First-principles data

At the r²SCAN0+SOC level, HP-Bi2O3 (+1.6% (0001) biaxial strain) shows a calculated VBM–CBM gap of 3.7 eV. Experimentally, unstrained Bi2O3 (phase not stated) has a band gap of 2.8 eV (300 K, direct). According to mTASK, MgCdZnSe3 [Cm] has a calculated smallest valence-to-conduction band gap at the same k-point of 3.296 eV.